Calculated properties

amorphous-phase As<sub>2</sub>Se<sub>3</sub>, one CO molecule, lowest-energy interstitial site of one cell, centre 3.2 Å from the nearest pristine host atom, shortest contact with the host O···As 3.23 Å | r2SCAN on r2SCAN+rVV10 geometries (remark: not checked against measurements; a learned potential made the glass) | incorporation energy relative to the isolated gas species (negative if bound): -0.01 eV
clean C54-TiSi<sub>2</sub>(001) slab, Al atom (in C2H6Al; bonded to 2 C, and to 2 Si and 2 Ti of the surface) of reacted AlHMe2 (split into C2H6Al (on Si and Ti) and H (on Si and Ti)), areal coverage of 0.64 per square nanometer | PBEsol ΔSCF on r2SCAN+rVV10 geometries (remark: not checked against measurements; the thin slab distorts; the surface is metastable, as it has a lower form; other products may be lower) | core-level Al 2p3/2 binding-energy shift (relative to Al bonded to H and 2 C in gaseous AlHMe2, after adding the adsorbate-free surface's work function): -3.31 eV
amorphous Ga-Zn-O with Ga:Zn = 1:1, O atom (bonded to 2 Ga and 1 Zn; 3.38 Å from the defect) at interstitial H (charge -1; as H on metal; nearest metals Zn at 1.7 Å, Zn at 1.7 Å, Zn at 2.8 Å, Zn at 3.1 Å and Ga at 3.2 Å) | r²SCAN (remark: such values missed their lab check; a learned potential made the glass; usually not the lowest form at this charge) | oxygen-17 quadrupolar coupling C_Q: 5.48 MHz | quadrupolar asymmetry parameter η<sub>Q</sub>: 0.65
TaN (space group P-6m2), cleavage through a sheet of Cl on N sites in the (10-10) plane, WC-type structure, 2.95 Cl per nm² or 1 per 4 primitive cells of the plane, neutral cell, cut between atomic planes 1.70 Å apart, with N outermost on one side and Ta on the other | PBEsol on rescaled r2SCAN geometries (remark: not checked against measurements; may be of another magnetic state) | change in rigid work of separation per Cl atom relative to the pure crystal: -4.71 eV | maximum traction under rigid separation (estimated at the r2SCAN peak-traction opening): 50.5 GPa | peak traction change Δσ<sub>max</sub>/σ<sub>max</sub>,0 relative to the pure crystal (estimated at the r²SCAN peak opening): -19.7 %
4H-SiC (space group P63mc), interstitial Rh, 4H polytype, charge +1, spin 1, about C3v symmetry, nucleus: Rh with 6 Si at 2.17 to 2.58 Å and 6 C at 2.18 to 2.33 Å, part of the defect and with the most spin | r2SCAN on HSE06 geometries (remark: transition-metal guests' couplings missed their lab check; the ground state is unsure; the orbital term is left out, and may be large) | isotropic ¹⁰³Rh hyperfine coupling a: 54.3 MHz | anisotropic ¹⁰³Rh hyperfine constant b (A∥ = a + 2b): 0.49 MHz
amorphous In-Ga-Zn oxide (In:Ga:Zn = 5:1:6), O atom (bonded to 4 Zn; 3.39 Å from the defect) at an O vacancy holding one H (charge -1; as H on metal; the missing O was bonded to 1 In, 1 Ga and 2 Zn; nearest metals Ga at 1.5 Å, Zn at 1.9 Å, In at 2.0 Å, Zn at 2.7 Å and Zn at 2.8 Å) | HSE06 on r2SCAN geometries (remark: such values missed their lab check; a learned potential made the glass; it may ionize in a larger cell; metals trap two of the electrons, and in HSE06 such forms are almost never as stable as charge +1; the sign means little, as η is near 1) | oxygen-17 quadrupolar coupling C_Q: 2.28 MHz
antipolar orthorhombic (Pbca) HfO2 with Mg on 6.25% of the cation sites and compensating vacancies on 3.12% of the O sites, clamped to the polar phase's (111) plane at 0% biaxial strain, in its own lowest orientation, one quasi-random Hf30Mg2O62 cell | HSE06 on r2SCAN+rVV10 geometries (remark: not checked against measurements) | highest occupied energy level vs. that of the ferroelectric Pca2_1 film, aligned on the anions: -0.09 eV | conduction-band-minimum shift from the polar Pca21 film's value, anion-aligned: 0.10 eV
reaction intermediate for Ge–O bond cleavage by HF<sub>2</sub>⁻ in the GeO<sub>2</sub> cluster model Ge(OH)<sub>3</sub>-OGe(OH)<sub>3</sub> in aqueous solution, 2 further explicit waters, etchant at 1 mol/L, associative path; at this point: adduct | B3LYP-D4/C-PCM | length of the Ge–O bond to the leaving group: 1.884 angstrom | Ge–F bond distance (new bond): 1.871 angstrom | ∠(new ligand–central atom–leaving group): 179 °
substrate-free Hf<sub>0.5</sub>Zr<sub>0.5</sub>O<sub>2</sub> film with a thickness of 8 cation layers, cut parallel to the (001) plane of the polar Pca21 crystal, alternately stacked Hf and Zr planes, polar direction parallel to c, bare faces designated by the polarization of the bulk-truncated slab | one-shot HSE06 on r2SCAN+rVV10 orbitals and geometries (remark: not checked against measurements; the film left that phase as it relaxed, and what it became depends on the search) | surface excess energy per unit area relative to the parent crystal, averaged over both sides: 1.273 J m⁻² | energy with respect to the bulk monoclinic (P21/c) phase: 329.4 meV per cation
chlorine adatom on Si-terminated MoSi<sub>2</sub>(112) (tetragonal) bearing 1.8 preadsorbed C<sub>6</sub>H<sub>6</sub> groups per square nanometre, slab cell with a surface area of 1.65 nm² | r2SCAN+rVV10//rev-vdW-DF2 (remark: the same calculation in rev-vdW-DF2 missed its lab check on clean surfaces; an adsorbed state may be short-lived; the clean surface's cell may differ in width) | change in adsorbate binding energy from the clean surface (positive = weakened, negative = strengthened): 0.15 eV
AlCl2(H2O)-SbH2 + Br2 reaction in water (Al–Sb bond oxidation, cluster model of AlSb), 3 further explicit waters, etchant at 1 mol/L, one-step oxidation | ωB97M-V/SMD//B3LYP-D4 (remark: this method missed its lab check; includes the metal's uptake of water; the metal may hold too few waters) | electronic complexation energy (reactant complex minus separated reactants): -63.2 kJ mol⁻¹ | electronic energy of the exit-channel complex relative to the separated-reactant asymptote: -428.0 kJ mol⁻¹
TS-4 in the aqueous HF etching of silicon nitride, modelled as Si-N bond cleavage in the SiF<sub>3</sub>-NHSiH<sub>3</sub> cluster, 6 further explicit waters, etchant at 1 mol/L, associative path; at this point: Si-N breaks and H transfer | B3LYP-D4/C-PCM | length of the Si–N bond to the leaving group: 3.098 angstrom | absolute value of the imaginary frequency: 67 1/cm
the gas-phase insertion MoHCp(CO)3 + SiF2 → Mo(SiHF2)Cp(CO)3 | transition-state theory with Eckart tunneling on ωB97M-V//ωB97X-D3(BJ) (remark: this method missed its lab check on rates; part of the path wasn't followed, so the barrier may be higher; may be far slower at low pressure) | log10 of the bimolecular rate constant in cm³/(molecule·s) at 100 °C (high-pressure limit): -29.6 | log10 of the bimolecular rate constant in cm³/(molecule·s) at 200 °C (high-pressure limit): -26.4 | log10 of the bimolecular rate constant in cm³/(molecule·s) at 300 °C (high-pressure limit): -24.3 | log10 of the bimolecular rate constant in cm³/(molecule·s) at 400 °C (high-pressure limit): -22.8
NH2NH adsorbed on Mo(321) precovered with 12.6 NH per nm², 1.11 nm² cell | optB88-vdW//rev-vdW-DF2 (remark: the same calculation in rev-vdW-DF2 missed its lab check on clean surfaces) | ΔE<sub>form</sub> (ref. NH<sub>3</sub>(g) and H<sub>2</sub>(g)): 0.22 eV | change in adsorbate binding energy from the clean surface (positive = weakened, negative = strengthened): 0.58 eV
clean Si<sub>0.5</sub>Ge<sub>0.5</sub>(100)-p(2×2) with buckled dimers, C atom (bonded to 3 C and Ru) of intact adsorbed Ru(EtCp)2, areal coverage of 0.82 per square nanometer | PBEsol ΔSCF on r2SCAN+rVV10 geometries (remark: its lab check passed, but had no case like this; one random arrangement of the alloy; partly dissociated, with a bond stretched by over 18%; less sure, as electrons probably drifted into a level that the hole pulls down) | E<sub>B</sub>(C 1s) (adsorbate-free surface E<sub>vac</sub> = 0, calibrated to one experimental line): 290.07 eV
GaN(11-20) slab, otherwise clean, reaction N2H4(g) + H* → N2H3* + H2(g) (exchange with a surface group; the molecule's H atom bonds to the surface group's H atom, and the rest of the molecule stays on the surface) at a surface Ga atom, A<sub>cell</sub> = 1.14 nm² | RPBE//r2SCAN+rVV10 (remark: not checked against measurements) | barrier height ΔE‡ referenced to the adsorbed reactant state: 1.60 eV | transition state energy E<sub>TS</sub> referenced to the non-interacting reactants: 0.41 eV | reverse activation barrier E<sub>a</sub>,r with respect to the adsorbed products: 0.39 eV
gaseous SiMe2(NCO), name: (isocyanato)dimethylsilicon | binary-encounter-Bethe (BEB) theory on G0W0 levels//ωB97X-D3(BJ) (remark: not checked against measurements) | σ<sub>ion</sub> (total, electron impact, 70 eV): 14.2 Å² | σ<sub>ion</sub> (total, electron impact, 100 eV): 13.9 Å² | σ<sub>ion</sub> (total, electron impact, 200 eV): 11.1 Å² | σ<sub>ion</sub> (total, electron impact, 500 eV): 6.52 Å² | σ<sub>ion</sub> (total, electron impact, 1000 eV): 3.96 Å²
S diffusion into the Ti(0001) surface, 1.9 S/nm², most stable surface site → most stable subsurface site within the top 2.15 Å | r2SCAN+rVV10 + harmonic transition-state theory on rescaled rev-vdW-DF2 geometries and vibrations (remark: not checked against measurements; magnetic, but relaxed without spin; a whole plane shifted sideways, so it may depend on the slab's size; rough, as the saddle is mainly a motion of other atoms) | log10 k (k in s⁻¹) at 200 °C: -5.0 | log10 k (k in s⁻¹) at 300 °C: -2.0 | log10 k (k in s⁻¹) at 400 °C: 0.2
the reaction SiH3CH3* → CH3* + SiH3* on Si-terminated MnP-type RhSi(011) (axes b < a < c) precovered with 8.8 CH3 per nm², 1.58 nm² cell | optB88-vdW//rev-vdW-DF2 (remark: the same calculation in rev-vdW-DF2 missed its lab check on clean surfaces' barriers; the layer has a lower arrangement that the search missed; counts from the reactant's rearranged layer; the top may be too high, as its layer is in a higher form than the reactant's; the search may have missed a lower arrangement of the layer; only an estimate, as no saddle converged; it binds differently on the clean surface) | ΔE<sub>TS</sub> relative to the clean surface (gas-phase reference for both): 1.77 eV
magnesium oxide (space group Fm-3m), Ti<sub>Mg</sub>–V<sub>Mg</sub> complex, charge -2, spin 1, about C2v symmetry, nucleus: Ti with 6 O at 2.09 to 2.21 Å, part of the defect and with the most spin | DD-PBE0 on HSE06 geometries (remark: transition-metal guests' couplings missed their lab check; much of the isotropic part may be the PAW potential's error; the orbital term is left out, and may be large) | ⁴⁷Ti isotropic hyperfine coupling constant: 41.2 MHz
AlH(CH<sub>3</sub>)<sub>2</sub>* ⟶ Al(CH<sub>3</sub>)<sub>2</sub>* + H* on a 3.1 nm⁻² Cp-precovered, Al-terminated RuAl(100) surface, slab cell with a surface area of 1.61 nm² | harmonic transition-state theory on rev-vdW-DF2 (remark: this method missed its lab check on clean surfaces' barriers; an adsorbed state may be short-lived) | log10 of the forward rate coefficient in s⁻¹ at 200 °C: 2.5 | log10 of the forward rate coefficient in s⁻¹ at 300 °C: 4.2 | log10 of the forward rate coefficient in s⁻¹ at 400 °C: 5.3 | log10(k<sub>rev</sub>/s⁻¹) at 300 °C, per site at unit coverages: 3.2
zinc blende gallium arsenide, Os<sub>Ga</sub> defect, most stable geometry for each charge state | r²SCAN | Ω<sub>rel</sub> at q = 0: -2.0 Å^3 | minimum dE_f/dε over defect orientations for biaxial tensile strain in the (001) plane, charge state 0: -22 meV/% | maximum dE_f/dε over defect orientations for biaxial tensile strain in the (001) plane, charge state 0: 26 meV/% | minimum ∂E<sub>form</sub>/∂ε over orientations, uniaxial tension along [110] with lateral relaxation, charge state 0: -40 meV/% | maximum ∂E<sub>form</sub>/∂ε over orientations, uniaxial tension along [110] with lateral relaxation, charge state 0: 18 meV/%
F-for-O substitution in amorphous In-Ga oxide with 2 In to every 1 Ga | HSE06 (relaxed in HSE06) (remark: a learned potential made the glass; not checked against measurements; a lower hop is often missed; one hop doesn't show how mobile it is; the sites that gave a value needn't be typical) | site-to-site standard deviation of the lowest single-hop migration barrier of F in charge state +1: 0.74 eV
bare tetragonal W2N(001), of the β-Mo2N type, ordered monolayer of the carboxylic acid C5H10O2 (R-COOH → RCOO* + ½ H2, R = butyl) | r2SCAN+rVV10 on rev-vdW-DF2 geometries (remark: this kind of calculation missed its lab check) | grafting density σ with the lower energy per molecule (tested at 3.64 and 5.46): 3.64 molecules/nm²
amorphous mixed oxide of indium, gallium and zinc in the atomic proportions 3:1:1, Zn atom (bonded to 4 O at 1.96 to 2.00 Å), pristine structure from quench run 8 | LAK on r2SCAN geometries (remark: such values missed their lab check; a learned potential made the glass) | ⁶⁷Zn quadrupolar coupling constant C_Q: 13.5 MHz
interstitial C near the interface of SiO2 on 4H-SiC(1-100), 5.1 Å into the amorphous SiO2 from interface 2, bonded to 1 O + 1 Si at charge +2, bonded to 1 O + 2 Si at charge -2 | HSE06 (remark: one site in one model; includes a wider rearrangement of the stack; its depth differs with its charge; this method missed its lab check) | effective U for charge state 0: 2.54 eV | effective U for charge state -1: 0.98 eV
low-cristobalite SiO<sub>2</sub> (101) facet terminated by single silanols at 4.9/nm², Ru atom (in C7H9O3Ru; bonded to 3 C, and to 2 O of the surface) of the adsorbed product of the step O-Ru(EtCp)* + O3 → O-Ru(EtCpO3)* (earlier: Ru(EtCp)(dmpd) binds at O-H and loses dmpd as Hdmpd; dmpd = 2,4-dimethylpentadienyl), areal coverage of 0.61 per square nanometer | PBEsol ΔSCF on r2SCAN+rVV10 geometries (remark: its lab check passed, but had no case like this; its calibration, in a metal, may not carry over; the product may have lower forms; about the mean of a spin-split line; less sure for a transition metal in a compound) | E<sub>B</sub>(Ru 3d5/2) (adsorbate-free surface E<sub>vac</sub> = 0, calibrated to one experimental line): 286.36 eV
titanium adatom on iridium (100) | RPBE (remark: the same calculation in r2SCAN+rVV10 missed its lab check on barriers) | E<sub>a</sub> for hopping along the fast-diffusion direction: 0.928 eV | adatom–substrate atom exchange barrier: 1.385 eV
amorphous mixed oxide of indium, gallium and zinc in the atomic proportions 1:2:1, In atom (bonded to 5 O at 2.08 to 2.27 Å), pristine structure from quench run 7 | LAK on r2SCAN geometries (remark: such values missed their lab check, which had only other elements; a learned potential made the glass) | ¹¹⁵In quadrupole coupling C_Q (eQV_zz/h): -160 MHz
SiBrI<sub>3</sub> on Si-terminated Mo<sub>5</sub>Si<sub>3</sub>(110) | rev-vdW-DF2 (remark: this method missed its lab check on binding energies) | ΔG<sub>ads</sub> (harmonic approximation, 200 °C, 10 Pa): -1.20 eV | ΔG<sub>ads</sub> (harmonic approximation, 300 °C, 10 Pa): -0.92 eV | ΔG<sub>ads</sub> (harmonic approximation, 400 °C, 10 Pa): -0.64 eV
the gas-phase ligand exchange In(CH3)3 + SnCl4 → In(CH3)2Cl + Sn(CH3)Cl3 | transition-state theory with Eckart tunneling on r2SCAN-D4//ωB97X-D3(BJ) (remark: not checked against measurements) | log10 of the bimolecular rate constant in cm³/(molecule·s) at 100 °C (high-pressure limit): -16.6 | log10 of the bimolecular rate constant in cm³/(molecule·s) at 200 °C (high-pressure limit): -16.3 | log10 of the bimolecular rate constant in cm³/(molecule·s) at 300 °C (high-pressure limit): -16.1 | log10 of the bimolecular rate constant in cm³/(molecule·s) at 400 °C (high-pressure limit): -16.0
transition state for the gas-phase protolysis reaction Al(CH<sub>3</sub>)<sub>2</sub>Cl + CH<sub>3</sub>SH → Al(CH<sub>3</sub>S)(CH<sub>3</sub>)Cl + CH<sub>4</sub>, singlet pathway | ωB97X-D3(BJ) | incipient H–C bond distance: 1.53 angstrom | Mayer bond order of the incipient H···C bond: 0.28